| Formula | Symmetry | Functional | Remark | Energy of formation [eV per atom] |
|---|---|---|---|---|
| WAlS4 | P2_1/c | AM05 | - | -0.57 |
| Cs4BeAs2 | R-3m | r2SCAN | - | -0.57 |
| In5AlSb6 | Pmm2 | r2SCAN | - | -0.24 |
| Cu2Ga2Sn | P-3m1 | PET-OMat-S (machine-learned potential) | - | 0.03 |
| Ta3Pt4 | I4/mmm | PBEsol | - | -0.67 |
| La3PS2 | Immm | r2SCAN | - | -2.30 |
| SnGe2SiS8 | P-4 | PBEsol | - | -0.42 |
| In3AlAs3N | R3m | PBEsol | - | -0.14 |
| KCaIrH6 | F-43m | N12 | - | -0.36 |
| Fe2Co4AlGaC2 | I4/mmm | r2SCAN | - | -0.03 |
| PbGe2Cl6 | C2/m | optB86b-vdW | doubtful: it includes the strain energy of another functional's geometry | -1.03 |
| RbK4AuP2 | R-3m | SCAN+rVV10 | - | -0.51 |
| Li2BiSbS4 | P2/m | r2SCAN | - | -0.81 |
| AgGeP | R3m | SCAN | doubtful: it includes the strain energy of another functional's geometry | 0.01 |
| PbCd4Se5 | Imm2 | LDA | - | -0.45 |
| RbCaH2F | P4/mmm | r2SCAN | - | -1.57 |